DFT (r2SCAN) gives L12 Ni3Cu an enthalpy of formation of 0.05 eV/atom. HSEsol gives SrHfF6 [#225] an enthalpy of formation of -4.05 eV/atom. r2SCAN+rVV10 gives SrY2Te4 [P2/m] an enthalpy of formation of -1.77 eV/atom. r2SCAN+rVV10 gives Bi2In3O4F7 [#39] an enthalpy of formation of -2.32 eV/atom.